When the neutral arsenic vacancy in In₂AlPAs₂ (space group No. 164) (24 atoms/cell) is calculated with DFT (PBEsol), the density of states within about 0.4 eV of the Fermi energy is 0.344 states/eV per atom.
We ran hybrid DFT (HSE06) on BaSrMg₄Ti₄O₁₄ (space group No. 8) and found that its volume is 11.5 Å³/atom.
We ran hybrid DFT (HSE06) on Ga₆Al₁₅Si₂P₁₉ (space group No. 1) (long dopant–dopant distance) and found that its theoretical electronic gap between occupied and empty levels is 0.000 eV.
We ran BEEF-vdW on Re substituting for Se (site 2 of 2) in gamma-GaSe (space group R3m) (1 in 14) (remark: doubtful: differences from other cells or methods may come from unequal k-meshes, smearings or other settings) and found that its largest local spin magnetic moment μ_spin is 2.386 μB.